Calculated properties

RPBE//r²SCAN+rVV10 gives the etch step (*O)3Si(OH) + HF(g) → (*O)3SiF + H2O(g) (HF replacing OH) on SiO2 (amorphous) with 2.1 × 10¹⁴ OSiMe3/cm² and 2.1 × 10¹⁴ OH/cm² (Si site, reactant r(Si-O) = 1.60, 1.61, 1.62, 1.65 Å, rupture of the 1.62 Å bond, A_cell = 1.45 nm²) (remark: r2SCAN+rVV10 missed its lab check on barriers; one patch of a glass that a learned potential made; one site of one small amorphous model) a barrier height ΔE‡ above the adsorbed pre-reaction complex of 1.23 eV, an E_TS (relative to separated reactants) of 1.06 eV and an activation energy of the reverse reaction starting from the adsorbed products of 1.46 eV.